Within r2SCAN molecular dynamics, one impact of a neutral 50 eV Ar atom on α-quartz SiO2(0001) slab carrying 9.7 geminal silanols per nm², onto which 2.8 HCl per nm² were placed (incident along the normal, on a line that passes 1.88 Å from Cl 2.1 Å above the top and 0.48 Å from H 0.6 Å above the top, slab at 0 K, depths below the host's highest atom, negative above it) (remark: the total energy wasn't well conserved; one trajectory, not a mean) is found to have a gain in potential energy (at 0.8 fs) of -0.01 eV, a gain in potential energy (at 5 fs) of 0.03 eV, a gain in potential energy (at 9.2 fs) of 0.40 eV, a gain in potential energy (at 13.4 fs) of 1.80 eV, a gain in potential energy (at 17.6 fs) of 4.05 eV and a gain in potential energy (at 22 fs) of 5.03 eV. Within r2SCAN molecular dynamics, the recoil ejection of Cl from the surface of Cl/Ru(0001) at a coverage of 15.9 atoms/nm² (kick along the outward normal to the Cl atom, which has 1 Cl-Ru bond to the surface and is outermost, 0.76 nm² cell at 0 K, one trajectory after a recoil of 3.496 eV) is found to have a gain in potential energy (at 174.78 fs) of 2.43 eV. Within r2SCAN molecular dynamics, the recoil ejection of SO from the surface of monolayer of MoS2, then modified (S replaced by 2 O: 2.9 per nm²) (kick along the outward normal to the group SO as a whole, which has 2 S-O bonds to the surface and whose S lies 0.87 Å below the highest atom, 1.40 nm² cell at 0 K, one trajectory after a recoil of 2.449 eV) (remark: may be off, as the trajectory didn't conserve energy well) is found to have a gain in potential energy (at 469.8 fs) of 1.90 eV and a gain in potential energy (at 556.8 fs) of 1.82 eV. The recoil ejection of Al(NH3) from the surface of AlN(0001):NH2(0.75 ML)+NH3(0.25 ML) on top Al atoms (kick along the outward normal to the group Al(NH3) as a whole, which has 3 Al-N bonds to the surface and whose Al lies 2.54 Å below the highest atom, 1.00 nm² cell at 0 K, one trajectory after a recoil of 23.66 eV) was studied in r2SCAN molecular dynamics, where its gain in potential energy (at 5.31 fs) equals 1.59 eV, its gain in potential energy (at 10.67 fs) equals 4.58 eV, its gain in potential energy (at 15.98 fs) equals 7.23 eV, its gain in potential energy (at 22.75 fs) equals 9.93 eV, its gain in potential energy (at 30.12 fs) equals 11.52 eV and its gain in potential energy (at 37.37 fs) equals 11.74 eV. The recoil ejection of HfCl4 from the surface of reconstructed, initially unterminated m-HfO2(001) with 2 Cl substituting for each O (5.7 per nm²) (kick along the outward normal to the group HfCl4 as a whole with ligands that it shared with its neighbours, which has 1 Hf-O and 2 Cl-Hf bonds to the surface and whose Hf lies 1.98 Å below the highest atom, 1.06 nm² cell at 0 K, one trajectory after a recoil of 3.703 eV) was studied in r2SCAN molecular dynamics (remark: may be off, as the trajectory didn't conserve energy well), where its gain in potential energy (at 497.03 fs) equals 2.77 eV and its gain in potential energy (at 590.02 fs) equals 2.91 eV. One impact of a neutral 25 eV Kr atom on Si(100)-(2×1), with one Br on each dimer atom (incident along the normal, on a line that passes 0.93 Å from Br 2.1 Å above the top and 0.70 Å from Si at the top, slab at 0 K, depths below the host's highest atom, negative above it) was studied in r2SCAN molecular dynamics (remark: one trajectory, not a mean), where its gain in potential energy (at 1.3 fs) equals -0.02 eV, its gain in potential energy (at 9.8 fs) equals 0.02 eV, its gain in potential energy (at 18.4 fs) equals 0.58 eV, its gain in potential energy (at 27.3 fs) equals 3.89 eV, its gain in potential energy (at 37.7 fs) equals 10.75 eV and its gain in potential energy (at 53.6 fs) equals 3.35 eV. One impact of a neutral 50 eV Ar atom on bare W(110) (incident along the normal, on a line that passes 1.57 Å from W at the top and 1.69 Å from W at the top, slab at 0 K, depths below the host's highest atom, negative above it) was studied in r2SCAN molecular dynamics (remark: one trajectory, not a mean), where its gain in potential energy (at 108.4 fs) equals 22.81 eV, its gain in potential energy (at 153 fs) equals 28.09 eV and its gain in potential energy (at 655.4 fs) equals 11.52 eV. Within r2SCAN molecular dynamics, the recoil ejection of F from the surface of initially bare Al(111), then modified (added F: 4.8 per nm²) (kick along the outward normal to the F atom, which has 1 F-Al bond to the surface and is outermost, 0.83 nm² cell at 0 K, one trajectory after a recoil of 8.143 eV) is found to have a gain in potential energy (at 6.19 fs) of 1.89 eV, a gain in potential energy (at 13.65 fs) of 3.88 eV, a gain in potential energy (at 21.34 fs) of 5.04 eV, a gain in potential energy (at 32.72 fs) of 5.89 eV, a gain in potential energy (at 46.11 fs) of 6.49 eV and a gain in potential energy (at 58.33 fs) of 6.58 eV. Within r2SCAN molecular dynamics, one impact of a neutral 50 eV Ar atom on β-Si3N4(0001) with 6.0 F and 6.0 NH per nm² (incident along the normal, on a line that passes 0.15 Å from H 0.7 Å above the top and 0.52 Å from N 0.2 Å below the top, slab at 0 K, depths below the host's highest atom, negative above it) (remark: one trajectory, not a mean) is found to have a gain in potential energy (at 0.8 fs) of -0.03 eV, a gain in potential energy (at 5 fs) of 0.04 eV, a gain in potential energy (at 9.2 fs) of 1.01 eV, a gain in potential energy (at 13.5 fs) of 6.45 eV, a gain in potential energy (at 16.7 fs) of 11.81 eV and a gain in potential energy (at 18.3 fs) of 14.66 eV. The recoil ejection of S from the surface of S/Cu(110) at a coverage of 2.8 atoms/nm² (kick along the outward normal to the S atom, which has 5 S-Cu bonds to the surface and is outermost, 0.72 nm² cell at 0 K, one trajectory after a recoil of 5.594 eV) was studied in r2SCAN molecular dynamics, where its gain in potential energy (at 9.22 fs) equals 0.68 eV, its gain in potential energy (at 19.88 fs) equals 2.14 eV, its gain in potential energy (at 33.39 fs) equals 3.62 eV, its gain in potential energy (at 48.54 fs) equals 4.31 eV, its gain in potential energy (at 72.48 fs) equals 4.86 eV and its gain in potential energy (at 106.46 fs) equals 5.10 eV. Within r2SCAN molecular dynamics, one impact of a neutral 25 eV Ar atom on amorphous Al2O3 bearing F, in a rearranged configuration (incident along the normal, on a line that passes 1.32 Å from F 0.7 Å above the top and 1.45 Å from Al 0.5 Å below the top, slab at 0 K, depths below the host's highest atom, negative above it) (remark: one trajectory, not a mean; a learned potential made the glass) is found to have a gain in potential energy (at 37 fs) of 7.98 eV, a gain in potential energy (at 42.1 fs) of 8.78 eV, a gain in potential energy (at 72.7 fs) of 14.75 eV, a gain in potential energy (at 108.1 fs) of 12.54 eV, a gain in potential energy (at 122.8 fs) of 10.95 eV and a gain in potential energy (at 153.3 fs) of 8.79 eV.